{"compound": "Si(111)–OH (one OH per topmost Si) after Cl substitution at 7.8 sites per nm²", "system": "reaction OH(surface) + 1/2 Cl2(g) → Cl(surface) + 1/2 O2(g) + 1/2 H2(g), 1.15 nm² cell", "method": "RPBE//r2SCAN+rVV10", "remark": "r2SCAN+rVV10 missed its lab check on metals", "avg. reaction energy, zero to current coverage [eV]": 1.37}
{"compound": "m-HfO₂", "system": "Nb_Hf–Mg_Hf center, charge 0, spin 1/2, about C1 symmetry, nucleus: O with 1 Mg at 2.17 Å and 2 Hf at 2.17 to 2.23 Å, with the most spin", "method": "HSE", "remark": "this charge is never the stable one", "net p-electron spin within the atom's projector augmented-wave sphere [electrons]": 0.680}
{"compound": "non-crystalline In–Ga–Zn oxide with [In]:[Ga]:[Zn] = 3:2:1", "system": "Ga atom (bonded to 4 O; 3.06 Å from the defect) at an O vacancy with one H 2.3 Å away (charge -1; as H on metal; the missing O was bonded to 2 In and 2 Ga; the metals nearest to the vacant site are In at 1.8 Å, Ga at 2.2 Å, In at 2.4 Å, Ga at 2.4 Å and In at 2.8 Å)", "method": "r²SCAN", "remark": "such values missed their lab check; a learned potential made the glass; metals trap two of the electrons, and in HSE06 such forms are almost never as stable as charge +1", "⁷¹Ga quadrupolar coupling constant C_Q [MHz]": 23.6, "asymmetry parameter of the nuclear quadrupole interaction": 0.64}
{"compound": "reaction Ru(CH2CHCHCH2)(PhEt)* → Ru(CH2CHCHCH)(PhEt)* + H* on Ru(10-15) precovered with 11.8 H per nm²", "system": "1.69 nm² cell, PhEt: ethylbenzene", "method": "RPBE//rev-vdW-DF2", "remark": "the barrier may be too low, as DFT didn't follow the whole path", "Ea,app (from the gas-phase reactant) [eV]": 0.73}
{"compound": "ordered Hf₀.₅Zr₀.₅O₂", "space_group": "Pc", "system": "W_Hf center, polar orthorhombic phase, Hf and Zr in alternate (001) planes, charge -1, spin 3/2, about C1 symmetry, nucleus: Zr with 7 O at 2.05 to 2.24 Å, 3.41 Å from the atom with the most spin", "method": "HSE", "remark": "hardly checked against measurements for such a metal; the isotropic part is numerically unsure by about 3 MHz; the isotropic part lacks core polarization", "A(⁹¹Zr) principal value (smallest in magnitude) [MHz]": -4.91, "⁹¹Zr principal hyperfine coupling constant of intermediate magnitude [MHz]": -5.52, "⁹¹Zr hyperfine interaction tensor eigenvalue of greatest magnitude [MHz]": -5.90}
{"compound": "the gas-phase dissociative electron attachment e⁻ + NbF5(PMe3) → NbF5⁻ + PMe3", "method": "PBE0-D3(BJ)//ωB97X-D3(BJ)", "remark": "not checked against measurements", "thermodynamic threshold (T = 0 K) [eV]": -0.62}
{"compound": "amorphous gallium-zinc oxide (1:2 Ga:Zn)", "system": "O atom (neighbours Ga at 1.89 Å (which has 3 O), Ga at 1.89 Å (5 O), Zn at 1.96 Å (4 O); 3.18 Å from the defect) at an O vacancy (charge 0; the missing O was bonded to 2 Ga and 1 Zn; nearest metals Zn at 1.5 Å, Ga at 1.9 Å, Ga at 2.4 Å, Ga at 2.9 Å and Zn at 3.2 Å), 1 eV broadening, energy scale calibrated to ZnO's measured peak", "method": "r2SCAN with half a core hole", "remark": "such values missed their lab check; a learned potential made the glass; includes a lasting rearrangement of the glass", "O K-edge absorption onset at a cross section of 0.25 Mb [eV]": 532.10, "intensity-weighted mean energy of the O K-edge absorption (528–548 eV) [eV]": 539.01, "energy position of peak 1 of 3 in the O K-edge X-ray absorption near-edge structure [eV]": 534.9, "O K-edge NEXAFS peak energy (2nd peak out of 3) [eV]": 537.8, "O K-edge XAS peak energy E_peak (3rd of 3) [eV]": 544.7}
{"compound": "MoCl₃F₃ + HCl → MoCl₄F₂ + HF (gas-phase protonolysis)", "method": "transition-state theory with Eckart tunneling on PW6B95-D3(BJ)//ωB97X-D3(BJ)", "remark": "the same calculation in ωB97M-V missed its lab check on rates", "log₁₀ of the second-order rate constant (cm³ molecule⁻¹ s⁻¹) in the infinite-pressure limit at 100 °C": -24.5, "log₁₀ of the second-order rate constant (cm³ molecule⁻¹ s⁻¹) in the infinite-pressure limit at 200 °C": -22.2, "log₁₀ of the second-order rate constant (cm³ molecule⁻¹ s⁻¹) in the infinite-pressure limit at 300 °C": -20.7, "log₁₀ of the second-order rate constant (cm³ molecule⁻¹ s⁻¹) in the infinite-pressure limit at 400 °C": -19.6}
{"compound": "bare Rh(111)", "system": "band of the C-H stretch of CH bonded to two C and Co (5 modes per cell) at the reacting site after the step CoCp(CO)2 → Co(C5H5)(CO)* + CO*, 1.0 nm² cell", "method": "r2SCAN+rVV10", "remark": "the product may have lower forms", "average length of the stretching bonds [Å]": 1.081, "axial component of the bond's Cartesian interatomic force constant [eV/Å²]": 34.0}
{"compound": "non-crystalline InGaZnO₄", "system": "Zn atom (bonded to 5 O; 3.72 Å from the defect) at an O vacancy with one H 3.4 Å away (charge -1; as H on metal; the missing O was bonded to 3 In and 1 Ga; the metals nearest to the vacant site are Ga at 1.5 Å, Zn at 1.9 Å, Ga at 2.2 Å, Zn at 3.2 Å and Ga at 3.3 Å)", "method": "HSE06 on r2SCAN geometries", "remark": "such values missed their lab check; a learned potential made the glass; metals trap two of the electrons, and in HSE06 such forms are almost never as stable as charge +1", "⁶⁷Zn quadrupolar coupling constant C_Q [MHz]": 4.2}
{"compound": "hafnon (HfSiO₄)", "system": "Va_O–Al_Si center, charge +1, atom: Al with 4 O at 1.71 to 1.99 Å, part of the defect", "method": "r2SCAN ΔSCF", "remark": "such values missed their lab check, which had only other elements", "Al 2p core-level shift with respect to Al_Si in the -1 charge state [eV]": 1.46, "Al 2p initial-state CLS vs. Al_Si (q = -1) [eV]": 1.49, "final-state contribution to the Al 2p core-level shift relative to Al on the Si site in charge state -1 [eV]": -0.03}
{"compound": "amorphous In-Ga-Zn oxide (In:Ga:Zn = 2:1:1)", "system": "Zn atom (bonded to 4 O; 3.38 Å from the defect) at an O vacancy holding one H (charge +1; as H on metal; the missing O was bonded to 1 In and 2 Ga; nearest metals Ga at 1.7 Å, Ga at 2.2 Å, In at 2.3 Å, In at 3.0 Å and Zn at 3.4 Å)", "method": "HSE06 on r2SCAN geometries", "remark": "such values missed their lab check; a learned potential made the glass", "⁶⁷Zn quadrupolar coupling constant C_Q [MHz]": 23.3}
{"compound": "(101)-oriented alpha-cristobalite SiO₂ with 4.9 Q3 Si-OH surface sites per nm²", "system": "gain peak (mostly the O-H stretch of hydrogen-bonded OH bonded to Si) in the infrared difference spectrum (after less before, reacting groups only, field normal to the surface, 20 cm-1 line width) of the step O-H* + SiMe3(NEt2) → O-SiMe2(NEt2)* + CH4, 1.6 nm² cell", "method": "r2SCAN+rVV10", "remark": "such values missed their lab check in r2SCAN+rVV10; the product may have lower forms", "harmonic frequency [1/cm]": 2492}
{"compound": "interfacial Ge dangling bond (Si₂Ge back-bonds) at SiO₂ on unstrained Si₀.₅Ge₀.₅(001)", "system": "0.5 Å into the Si0.5Ge0.5 from interface 2, total charge 0, reaction: Ge-H + HF → Ge-F + H2", "method": "HSE06 + transition-state theory with a kT/h prefactor", "remark": "one path at one site in one model; not checked against measurements", "log10 of the forward rate constant (s⁻¹) from the ZPE-corrected barrier at 125 °C": -5.1, "log10 of the forward rate constant (s⁻¹) from the ZPE-corrected barrier at 400 °C": 2.5}
{"compound": "w-AlN", "system": "Cᵢ center, charge +1, Cs symmetry", "method": "HSE06 at r2SCAN's lattice", "carbon–nitrogen bond distance in the defect center [Å]": 1.232}
{"compound": "amorphous gallium-zinc oxide (1:5 Ga:Zn)", "system": "Zn atom (bonded to 4 O; 3.43 Å from the defect) at interstitial H (charge +1; as a hydroxyl; nearest metals Zn at 2.4 Å, Ga at 2.5 Å, Zn at 2.6 Å, Ga at 2.6 Å and Zn at 2.8 Å)", "method": "HSE06 on r2SCAN geometries", "remark": "such values missed their lab check; a learned potential made the glass", "⁶⁷Zn quadrupolar coupling constant C_Q [MHz]": -25.5}
{"compound": "inward diffusive transport of C at the mixed Si–Ti termination of Ti₅Si₃(0001)", "system": "2.1 C atoms/nm², from its most stable site up to 2.15 Å deep to that 2.15 to 4.3 Å deep", "method": "rev-vdW-DF2", "remark": "not checked against measurements", "overall activation barrier Ea (not ZPE-corrected) [eV]": 3.60, "zero-point energy (ZPE) contribution to the activation barrier [eV]": -0.03, "preexponential factor A at 300 °C [s⁻¹]": 8.5e+12}
{"compound": "amorphous In-Ga-Zn oxide (In:Ga:Zn = 1:4:1)", "system": "O atom (bonded to 2 In and 1 Ga; 2.60 Å from the defect) at interstitial H (charge -1; as a hydroxyl; nearest metals Ga at 2.4 Å, Ga at 2.5 Å, In at 2.5 Å, Ga at 3.3 Å and Ga at 3.5 Å)", "method": "r²SCAN", "remark": "such values missed their lab check; a learned potential made the glass; the structure isn't a minimum in HSE06; metals trap two of the electrons, and in HSE06 such forms are almost never as stable as charge +1; includes a lasting rearrangement of the glass", "¹⁷O quadrupole coupling C_Q (eQV_zz/h) [MHz]": 5.40, "asymmetry parameter of the nuclear quadrupole interaction": 0.27}
{"compound": "amorphous gallium-zinc oxide (2:1 Ga:Zn)", "system": "Zn atom (bonded to 5 O at 1.93 to 2.37 Å), defect-free, quenched sample 8", "method": "LAK on r2SCAN geometries", "remark": "such values missed their lab check; a learned potential made the glass", "⁶⁷Zn quadrupolar coupling constant C_Q [MHz]": 32.2}
{"compound": "Sc-doped polar orthorhombic HfO₂ (Pca2₁) with Sc on 12.5% of cation sites and charge-compensating vacancies on 3.12% of O sites", "system": "(111) film at -2% biaxial strain, one quasi-random Hf28Sc4O62 cell, uniform polarization reversal with the polar and spacer layers swapping roles", "method": "GGA-PBEsol", "remark": "the same calculation in r2SCAN+rVV10 missed its lab check; real films switch at far lower fields", "forward intrinsic coercive field (maximum-slope estimate from the switching path) [MV/cm]": 11.0, "intrinsic coercive field from the maximum slope of the switching path, backward [MV/cm]": 6.9}
{"compound": "amorphous In-Ga-Zn oxide (In:Ga:Zn = 5:1:3)", "system": "Ga atom (bonded to 5 O at 1.82 to 2.25 Å), defect-free, quenched sample 6", "method": "r2SCAN with semicore states", "remark": "such values missed their lab check; a learned potential made the glass; the sign means little, as η is near 1", "⁷¹Ga quadrupolar coupling constant C_Q [MHz]": -20.4}
{"compound": "wurtzite ZnO", "system": "Va_Zn–Ag_Zn center, in its lowest form at each charge", "method": "HSE", "remark": "not checked against measurements", "Fermi level above EV at which the stable charge state changes between -1 and -2, for a hydrostatic volume change of -1.5% [eV]": 1.265, "Fermi level above EV at which the stable charge state changes between -1 and -2, for a hydrostatic volume change of +1.5% [eV]": 1.161, "defect level E(-1/-2) − Ev, (001) biaxial strain of -2% [eV]": 1.289, "defect level E(-1/-2) − Ev, (001) biaxial strain of +2% [eV]": 1.140, "(-1/-2) charge transition level above the VBM at -1% strain under uniaxial stress along [100], most favorable defect orientation [eV]": 1.215, "(-1/-2) charge transition level above the VBM at +1% strain under uniaxial stress along [100], most favorable defect orientation [eV]": 1.203}
{"compound": "C14 YOs₂", "method": "RPBE", "remark": "not checked against measurements; the phonons aren't converged; the lattice has imaginary phonons at 295 K in one or more functionals", "ρ₀λ product along a (constant mean free path approximation) [×10⁻¹⁶ Ω m²]": 13.5, "(ρ₀λ)_c, constant mean free path [×10⁻¹⁶ Ω m²]": 6.99, "direction-averaged ρ₀λ product (constant mean free path approximation) [×10⁻¹⁶ Ω m²]": 10.3}
{"compound": "Hf–N bond cleavage in HfF₃-NH₂ (a cluster model of an oxidized hafnium nitride surface) by HF₂⁻ in aqueous solution", "system": "3 further explicit waters, etchant at 1 mol/L, a path on which the metal first binds the new group", "method": "ωB97M-V/SMD//B3LYP-D4", "remark": "this method missed its lab check; the metal has fewer neighbors than in many solids, so may react far more easily than its film; the metal may hold too few waters; ωB97M-V's barriers on metals are below measured ones", "gas-phase electronic contribution to ΔG‡ at 25 °C [kJ/mol]": 77.6, "continuum solvation component of the Gibbs free energy barrier at 25 °C [kJ/mol]": -34.5, "vibrational zero-point term in the activation Gibbs energy at T = 25 °C [kJ/mol]": -1.4, "thermal enthalpy term ΔH‡_therm of the Gibbs energy of activation at 25 °C [kJ/mol]": -2.5, "entropic barrier −TΔS‡ at 25 °C [kJ/mol]": 5.9}